{"compound": "diamond cubic Si", "space_group": "Fd-3m", "system": "interstitial Y, charge +1, spin 1, about C3v symmetry, nucleus: Si with 4 Si at 2.33 to 2.50 Å and 1 Y at 2.87 Å, 2.87 Å from the atom with the most spin, mean of 3 alike", "method": "r²SCAN on HSE06 geometries", "remark": "the ground state is unsure", "∫(ρ↑ − ρ↓) dV over the atom's Voronoi cell [electrons]": 0.115}
{"compound": "4H-SiC", "space_group": "P63mc", "system": "pair made of interstitial O and interstitial O, 4H polytype, charge -1, spin 1/2, about C1 symmetry, nucleus: Si with 1 O at 1.81 Å and 4 C at 1.90 to 2.00 Å, 2.0 Å from the atom with the most spin", "method": "DD-PBE0 on HSE06 geometries", "remark": "this charge is never the stable one", "∫(ρ↑ − ρ↓) dV over the atom's Voronoi cell [electrons]": 0.013}
{"compound": "beta-Si3N4", "space_group": "P63/m", "system": "Fe at the Si position, charge +1, spin 5/2, about Cs symmetry, nucleus: Si with 4 N at 1.72 to 1.74 Å, 3.03 Å from the atom with the most spin, mean of 4 alike", "method": "DD-PBE0 on HSE06 geometries", "remark": "a state with opposed spins is lower; not HSE06's ground state", "∫(ρ↑ − ρ↓) dV over the atom's Voronoi cell [electrons]": 0.015}
{"compound": "alpha-quartz SiO2", "space_group": "P3221", "system": "Cu on Si's site, charge -1, spin 1, about C2 symmetry, nucleus: Cu with 4 O at 1.81 to 1.82 Å, part of the defect and with the most spin", "method": "HSE06 hybrid DFT", "∫(ρ↑ − ρ↓) dV over the atom's Voronoi cell [electrons]": 1.149, "s-projected spin magnetization within the atom's PAW sphere [electrons]": -0.005, "net p-electron spin within the atom's projector augmented-wave sphere [electrons]": 0.018, "integrated d spin density inside the atomic PAW sphere [electrons]": 1.111}
{"compound": "monoclinic HfO2", "space_group": "P21/c", "system": "Zr on Hf's site, charge -1, spin 1/2, about C1 symmetry, nucleus: Hf with 7 O at 2.06 to 2.25 Å, 3.41 Å from the atom with the most spin", "method": "DD-PBE0 on HSE06 geometries", "∫(ρ↑ − ρ↓) dV over the atom's Voronoi cell [electrons]": 0.028}